gaseous IrF3(OH), name: trifluoro(hydroxo)iridium | ωB97X-D3(BJ) | shortest central atom–ligand distance d(Ir–F) 1.835 Å | longest center-to-ligand Ir–F distance 1.850 Å | d(Ir–O) 1.859 Å | narrowest F–Ir–F angle 90 deg | widest F–Ir–F angle 179 deg | minimum F-Ir-O angle 89 deg
gaseous IrF3(NH2)⁻, triplet, anion of: amidotrifluoroiridium | ωB97X-D3(BJ) | shortest central atom–ligand distance d(Ir–F) 1.935 Å | longest center-to-ligand Ir–F distance 1.970 Å | d(Ir–N) 1.903 Å | narrowest F–Ir–F angle 90 deg | widest F–Ir–F angle 179 deg | minimum F-Ir-N angle 90 deg